As in place of one Ti atom 1.0 Å below the Si-terminated C49-TiSi2(021) surface, axes a < c < b, As relaxes off the site by BEEF-vdW on rescaled rev-vdW-DF2 geometries (remark: the same calculation in rev-vdW-DF2 missed its lab check on pure metals; the real surface would probably be partly covered by its own adatoms) => substitution energy of As for Ti (As referenced to gas-phase AsH$_{3}$ minus 3/2 H$_{2}$, Ti to solid Ti) 1.77 eV
S_Al in NiAl(100) (Al-terminated, top-plane site) by r2SCAN+rVV10 on rescaled rev-vdW-DF2 geometries (remark: the same calculation in rev-vdW-DF2 missed its lab check on pure metals; the clean slab may be magnetic; metastable, as the impurity lies over 1 eV lower away from the site) => S_Al defect formation energy with chemical potentials from gas-phase H$_{2}$S minus H$_{2}$ for S and the elemental solid for Al 0.28 eV
H substituted for one Mo atom 4.6 Å beneath the Mo/Si-terminated tetragonal MoSi$_{2}$(110) surface, H at the vacancy edge, cost of creating the vacancy included by BEEF-vdW on rescaled rev-vdW-DF2 geometries (remark: the same calculation in rev-vdW-DF2 missed its lab check on pure metals) => substitution energy of H for Mo, H from gaseous ½ H$_{2}$, Mo returned to solid Mo 4.54 eV